Simulation summary

formula & space group & system & method & remark & result \\
\hline
FeNiO$_{2}$ & P4/mmm, no. 123 & - & revTPSS & doubtful & density of states within about 0.4 eV of the Fermi level 0.660 states/eV per atom; spin polarisation near the Fermi level -93.62 % \\
ZrW2 & Fd-3m & neutral Zr-on-W antisite, 24-atom cell & DFT-r2SCAN & - & density of states within about 0.4 eV of the Fermi level 0.526 states/eV per atom \\
Hf2Zr2C3N & R-3m & neutral Hf vacancy, 32-atom cell & DFT-PBEsol & - & density of states within about 0.4 eV of the Fermi level 0.209 states/eV per atom \\
pyrite iridium(IV) oxide & - & - & DFT-PBE & doubtful & density of states within about 0.4 eV of the Fermi level 0.612 states/eV per atom \\
AgCd$_{4}$Cu$_{7}$ & Amm2, no. 38 & - & PBE+D4 & - & density of states within about 0.4 eV of the Fermi level 0.352 states/eV per atom \\
HfPtSe$_{3}$Te & Pm, no. 6 & I substitutional on Se (site 1 of 3), doped with 8.33% iodine & optB88-vdW & - & density of states within about 0.4 eV of the Fermi level 0.339 states/eV per atom \\
PtSSe & P3m1, no. 156 & neutral interstitial O atom, 36-atom supercell & vdW-DF-cx & - & density of states within about 0.4 eV of the Fermi level 0.150 states/eV per atom \\
R8 germanium & - & substitutional B (site 2 of 2), 1 in every 32 substituted & DFT-r2SCAN & - & density of states within about 0.4 eV of the Fermi level 0.105 states/eV per atom \\